Simulation summary

## BiCu₂NpO₂S₂ (#99)
r2SCAN results
volume per atom: 16.0 A^3/atom

## C8H4K2O4 (P21/c), electrons
r2SCAN+SOC results
remark: The electrons are so heavy that they may hop rather than move in bands, which the calculation assumes
maximum PF/τ at 300 K: 4.0 ×10¹⁰ W/(m K² s)

## Sr₅MgZn₂ (#140)
r2SCAN results
calculated VBM–CBM gap: 0.00 eV

## La₂ZrFe₉ (#166)
r2SCAN+SOC results
MAE per unit volume: -0.31 MJ/m³
magnetocrystalline anisotropy (MCA): -0.041 meV per magnetic atom

## C17H15BF2N2O2 (P-1)
r2SCAN+rVV10 shifted to the HSE06 gap results
ideal solar cell efficiency for a 0.5 μm thick absorber with direct absorption only: 9.2 %

## AlₓGa₁₋ₓN (x = 0.125)/In₀.₃₁₂₅Al₀.₅₆₂₅Ga₀.₁₂₅N heterojunction, coherently strained to (0001)-oriented ZnO
HSE06+SOC results
remark: this method failed a lab check: barrier for holes
valence-band offset (Al₀.₁₂₅Ga₀.₈₇₅N minus In₀.₃₁₂₅Al₀.₅₆₂₅Ga₀.₁₂₅N): 0.081 eV

## Sc₄SnC₂Sb (#187)
r2SCAN results
daylight transmittance of a 10 nm film: 29 %

## BaSrIr₂Si₂ (#99)
r2SCAN+rVV10 results
principal component of the electric field gradient at the iridium site: 10.8 ×10²¹ V/m²
EFG asymmetry (Ir): 0.12
magnitude of the Ir quadrupole coupling constant: 213 MHz
highest Ir NQR frequency: 107 MHz

## TaMn₂Pt (#123)
r2SCAN+SOC results
m_orb(Mn) for M ∥ c: 0.033 Bohr magnetons
m_orb(Pt) for M ∥ c: 0.033 Bohr magnetons
local orbital moment on Ta for spin quantisation along the a axis: -0.070 Bohr magnetons
local orbital moment on Mn for spin quantisation along the a axis: 0.028 Bohr magnetons
local orbital moment on Pt for spin quantisation along the a axis: 0.030 Bohr magnetons

## β-trisilicon tetranitride (#176), erbium replacing silicon (ErSi)
r2SCAN with HSE06 band edges results
remark: 4f levels left out
E(0/−) - E_VBM: 0.68 eV
E_CBM - E(0/−): 5.09 eV

## TbCoSi (#62)
r2SCAN results
remark: The state that began with all its spins parallel has moments of quite other sizes, and lies 35 meV per spin above this order in r2SCAN, which is far less than in the model. So its spins don't follow the model, and none of these values can be relied on
minimum magnon velocity v_min: 40 km s⁻¹

## SrBi₄Fe₄TiO₁₅ (#8)
r2SCAN results
Néel temperature: 126 K
minimum magnon velocity v_min: 1.9 km s⁻¹